First-principles data

Crystal, Space group, Case, Functional, Remark, Isotropic hyperfine parameter a(⁶⁹Ga) [MHz], ⁶⁹Ga anisotropic hyperfine parameter b (A∥ = a + 2b) [MHz]
wurtzite GaN, -, "vacancy on the N sublattice next to N-site S, charge +1, spin 1/2, about C1 symmetry, nucleus: Ga with 4 N at 1.94 to 1.95 Å, 5.46 Å from the atom with the most spin", hybrid DFT (HSE06), the isotropic part lacks core polarization, 45.9, 2.01
β-Ga2O3, C2/m, "Te on O's site, charge +1, spin 1/2, on the O site with 3 Ga at a mean 1.91 Å, about Cs symmetry, nucleus: Ga with 5 O at 1.90 to 2.14 Å and 1 Te at 2.53 Å, 2.53 Å from the atom with the most spin, mean of 2 alike", r²SCAN on HSE06 geometries, this charge is never the stable one; the isotropic part lacks core polarization; in a test radical the isotropic part was over 25% off the all-electron value, 21.5, 4.09